Computed values

compound, symmetry, theory, result
Na3Cd3RuO8, R-3m, r2SCAN meta-GGA, mean Bader charge on sodium atoms 0.88 e; mean Bader charge on cadmium atoms 1.30 e; mean Bader charge on ruthenium atoms 2.30 e; mean Bader charge on oxygen atoms -1.10 e
Mo3PtGaN, P213, r2SCAN meta-GGA, mean Bader charge on molybdenum atoms 0.88 e; mean Bader charge on platinum atoms -1.38 e; mean Bader charge on gallium atoms 0.26 e; mean Bader charge on nitrogen atoms -1.50 e
Zr₅GaSi₃ (zirconium gallium silicide), "P6₃/mcm, hexagonal", r2SCAN meta-GGA, mean Bader charge on zirconium atoms 1.23 e; mean Bader charge on gallium atoms -1.02 e; mean Bader charge on silicon atoms -1.71 e
Cs₃Pr₂TbTe₆ (cesium praseodymium terbium telluride), "C2/m, monoclinic", r²SCAN+rVV10, mean Bader charge on cesium atoms 0.76 e; mean Bader charge on praseodymium atoms 1.79 e; mean Bader charge on terbium atoms 1.80 e; mean Bader charge on tellurium atoms -1.28 e
Y3Ni7Si2, R-3m, r2SCAN meta-GGA, mean Bader charge on yttrium atoms 1.59 e; mean Bader charge on nickel atoms -0.71 e; mean Bader charge on silicon atoms 0.10 e
Rb₂InAcCl₆ (rubidium indium actinium chloride), "P2₁/c, monoclinic", r²SCAN+rVV10, mean Bader charge on rubidium atoms 0.87 e; mean Bader charge on indium atoms 0.81 e; mean Bader charge on actinium atoms 2.24 e; mean Bader charge on chlorine atoms -0.80 e
Na3Pu2F8, Cmmm, r²SCAN+U, mean Bader charge on sodium atoms 0.90 e; mean Bader charge on plutonium atoms 2.02 e; mean Bader charge on fluorine atoms -0.84 e
Cu₂Ga₃Hf₂NiZr, "Amm2, orthorhombic", r2SCAN meta-GGA, mean Bader charge on hafnium atoms 1.55 e; mean Bader charge on zirconium atoms 1.53 e; mean Bader charge on nickel atoms -0.99 e; mean Bader charge on copper atoms -1.29 e; mean Bader charge on gallium atoms -0.36 e
Ca-Pd-Cu compound Ca₈Pd₂Cu, "Cm, monoclinic", r2SCAN meta-GGA, mean Bader charge on calcium atoms 1.06 e; mean Bader charge on palladium atoms -3.00 e; mean Bader charge on copper atoms -2.47 e
Ca₂N (calcium nitride), "Fd3̄m, cubic", r2SCAN meta-GGA, mean Bader charge on calcium atoms 1.30 e; mean Bader charge on nitrogen atoms -2.09 e
Ni-In-Sn compound Ni₉In₂Sn, "P4/mmm, tetragonal", r2SCAN meta-GGA, mean Bader charge on nickel atoms -0.18 e; mean Bader charge on indium atoms 0.54 e; mean Bader charge on tin atoms 0.57 e
TiNbO₄ (titanium niobium oxide), "P2₁/c, monoclinic", r²SCAN+U, mean Bader charge on titanium atoms 2.12 e; mean Bader charge on niobium atoms 2.90 e; mean Bader charge on oxygen atoms -1.26 e
Y-Ni-Sn compound YNi₂Sn, "P6₃/mmc, hexagonal", r2SCAN meta-GGA, mean Bader charge on yttrium atoms 1.68 e; mean Bader charge on nickel atoms -0.75 e; mean Bader charge on tin atoms -0.18 e
C₂₀H₁₀F₈O₄, "P1̄, triclinic", r²SCAN+rVV10, mean Bader charge on carbon atoms 0.45 e; mean Bader charge on hydrogen atoms 0.12 e; mean Bader charge on oxygen atoms -1.18 e; mean Bader charge on fluorine atoms -0.68 e
ordered Zr₀.₂₅Ti₀.₇₅, "Pmm2, orthorhombic", r2SCAN meta-GGA, mean Bader charge on zirconium atoms -0.28 e; mean Bader charge on titanium atoms 0.09 e
Li5CmO5, C2/m, r2SCAN meta-GGA, mean Bader charge on lithium atoms 0.90 e; average QTAIM charge on Cm 2.29 e; mean Bader charge on oxygen atoms -1.35 e